First-principles data

| crystal | case | theory | remark | ²H quadrupole coupling constant C_Q [MHz] | electric field gradient asymmetry parameter |
|---|---|---|---|---|---|
| InGaZnO4 (amorphous, low density, 5.53 g/cm³) | H atom (neighbours In at 1.69 Å (which has 4 O); nearest O at 2.55 and 2.58 Å) at an O vacancy holding two H (charge 0; as two H on metals; the missing O was bonded to 2 In and 2 Zn; nearest metals In at 2.0 Å, Zn at 2.2 Å, In at 2.3 Å, Zn at 2.5 Å and Zn at 3.5 Å) | r²SCAN | such values missed their lab check, which had only other elements; a learned potential made the glass | 0.066 | 0.03 |